| Crystal | Method | Remark | Bond strength (BDE, 0 K) [eV] |
|---|---|---|---|
| the gas-phase dissociation ZnMe(NCO) → ZnMe + NCO | r²SCAN-D4//ωB97X-D3(BJ) | not checked against measurements | 4.47 |